Computed values

With r²SCAN+rVV10, we obtain for the band of the in-plane vibration of H bonded to three Cu (the higher in wavenumber of 2 such; one mode per cell) at the reacting site after the step aniline → NHPh* + H* (aniline dissociates at a bond to H) on bare Cu(111) (0.9 nm² cell) (remark: such values missed their lab check in r2SCAN+rVV10; the product may have lower forms) a wave number (harmonic) of 836 cm^-1 and a harmonic wavenumber ν̃ of the deuterated analogue (D instead of H) of 591 cm^-1.